{"formula": "Rb2Bi2Se3O9F2", "sg": "Cm, #8", "case": "p-type transport", "xc": "HSE06 + spin-orbit coupling", "highest power factor over relaxation time (300 K) [×10¹⁰ W/(m K² s)]": 7.8, "highest power factor over relaxation time (600 K) [×10¹⁰ W/(m K² s)]": 11, "highest power factor over relaxation time (900 K) [×10¹⁰ W/(m K² s)]": 11}